Simulation summary

Within r2SCAN+rVV10, CsBa2YI8 (space group P2/m) is found to have a 5p-projected electron count per Cs site in the occupied bands of 6.0, a centroid of the occupied Cs 5p PDOS (E_VBM = 0) of -7.25 eV, a 5p-projected electron count per Ba site in the occupied bands of 6.0, a centroid of the occupied Ba 5p PDOS (E_VBM = 0) of -12.61 eV, a 4d-projected electron count per Y site in the occupied bands of 1.7 and a 5p-projected electron count per I site in the occupied bands of 5.6.
RhSrSi₂ (space group R-3m) was studied in r2SCAN meta-GGA, where its 4d-projected electron count per Rh site in the occupied bands equals 8.5, its DOS-weighted average of E − E_F over occupied Rh 4d states equals -3.11 eV, its 3p-projected electron count per Si site in the occupied bands equals 3.0 and its DOS-weighted average of E − E_F over occupied Si 3p states equals -3.24 eV.
Within r2SCAN meta-GGA, MgSe2O5 (space group Pbcn) is found to have a 4p-projected electron count per Se site in the occupied bands of 2.0, a centroid of the occupied Se 4p PDOS (E_VBM = 0) of -5.12 eV, a 2p-projected electron count per O site in the occupied bands of 4.9 and a centroid of the occupied O 2p PDOS (E_VBM = 0) of -3.03 eV.
Within r2SCAN+U, Cr₂MnCoO₆ (space group R3) is found to have a 2p-projected electron count per O site in the occupied bands of 5.0 and a centroid of the occupied O 2p PDOS (E_VBM = 0) of -3.85 eV.